Simulation summary

[PBEsol] LaTiTaO6 (P-31c), ε_biax = -0.5% in the (0001) plane: wavenumber of the lowest-lying optical phonon at the Brillouin zone centre (negative if imaginary) = 14.29 cm-1, one-third of the trace of the high-frequency dielectric tensor = 4.981, polarization-averaged long-wavelength refractive index = 2.232, birefringence n∥ − n⊥ relative to the optic axis = -0.220
[r2SCAN] MgHg5S3Se3 (P3m1): wavenumber of the lowest-lying optical phonon at the Brillouin zone centre (negative if imaginary) = 15.82 cm-1
[PBEsol] MgPd5Se (P4/mmm): wavenumber of the lowest-lying optical phonon at the Brillouin zone centre (negative if imaginary) = 90.36 cm-1, basal-plane ρe-ph at 300 K = 29.53 micro-ohm cm, ρc (phonon-limited, 300 K) = 17.32 micro-ohm cm, electron-phonon coupling constant λ = 0.241, electron mean free path at 300 K = 13.37 nm
[PBEsol] NaFeO6I (P312): wavenumber of the lowest-lying optical phonon at the Brillouin zone centre (negative if imaginary) = 143.3 cm-1